Calculated properties

Task: estimate the PET-MAD-S 1.6 (machine-learned potential) result for AgPd2Sc3 in P4/mmm.
Answer: volume per atom 19 A^3/atom

Q: What does r²SCAN give for a (110)-oriented surface of HfNbSi6Ti in Imm2 (film thickness 4.6 Å)?
A: The vacuum work function is 4.0 eV.

Task: estimate the GGA-PBEsol result for BaPdAgZn in R3m.
Answer: calculated band-gap energy 0.0 eV

Q: What does HSE give for V substituting for Si (site 2 of 4) in SiO2 in P1 (1 in 16) (remark: doubtful)?
A: The calculated largest spacing between adjacent energy levels near the Fermi level is 3.134 eV.
Experiment gives undoped SiO2 (phase not stated) a band gap of 9.0 eV (indirect).

Task: estimate the r²SCAN result for Zr incorporated on the Sc sublattice (ZrSc) in MnRh2Sc in P4/mmm (on 1 of 8 sublattice sites).
Answer: lattice parameter a 4.388 Å, c-axis length 3.172 Å, average bond length at the dopant site (8 nearest neighbors) 2.704 Å and relative change in volume per atom 0.634 %

Q: What does r²SCAN give for the (101) surface of MnAl in P4/mmm (12.8 Å film)?
A: The net magnetic moment μ is 1.4 Bohr magnetons per atom.

Q: What does WC give for Br incorporated on the S sublattice (BrS) in Nb4S2Se2Ta in C2/m (on 1 of 6 sublattice sites) (remark: doubtful: it includes the strain energy of another functional's geometry)?
A: The energy of substitution is 2.0 eV.

Q: What does r²SCAN give for AuPd5V2 in I4/mmm (remark: not the ground state)?
A: The calculated band-gap energy is 0.0 eV.

Task: estimate the PBEsol+DMFT result for the (110) surface of MnPdGa2 in P4/mmm (3.9 Å film).
Answer: calculated band-gap energy 0.0 eV

Task: estimate the HISS result for the (11-20) surface of BaLaAu4 in P6/mmm (7.1 Å film) (remark: doubtful: it includes the strain energy of another functional's geometry).
Answer: E_surf 0.8 J/m^2

Q: What does HSE give for MgTm in Pm-3m?
A: The calculated band-gap energy is 0.0 eV.

Task: estimate the MS-PBEl result for Ta incorporated on the Ti sublattice (TaTi) in CGaTi2 MAX phase in P63/mmc (on 1 of 16 sublattice sites).
Answer: electronic density of states near the Fermi level (within about 0.4 eV) 0.351 states/eV per atom

Task: estimate the GGA-PBEsol result for the (100) surface of Nb2CN in Imm2 (8.9 Å film).
Answer: E_surf 3.0 J/m^2

Task: estimate the r²SCAN result for La2AsSe in I41/amd.
Answer: formation energy -2.1 eV/atom

Task: estimate the TASK result for CaSr8 in I4/mmm.
Answer: electronic density of states near the Fermi level (within about 0.2 eV) 0.994 states/eV per atom

Task: estimate the optB88-vdW result for Cu incorporated on the Hg sublattice (CuHg) in CdHgS2 in R3m (on 1 of 7 sublattice sites) (remark: doubtful).
Answer: net spin magnetic moment per cell 0.407 Bohr magnetons and maximum local spin moment 0.110 Bohr magnetons